DFT results

At the r2SCAN with independent particles and HSE06's gap, where absorption reaches 1 per μm level, NbTaK2O6 (P4mm) (gap: HSE06, wavelength: 589, thickness: 500) (remark: by direct transitions alone, 0.88 eV above the indirect gap) shows an absorption onset (α = 1 μm⁻¹) of 3.85 eV. According to r2SCAN with independent particles and G0W0's gap, where absorption reaches 1 per μm, Fe2TiSi (Fm-3m) (gap: G0W0, wavelength: 589, thickness: 500) (remark: by direct transitions alone, 0.06 eV above the indirect gap) has an absorption onset (α = 1 μm⁻¹) of 0.93 eV.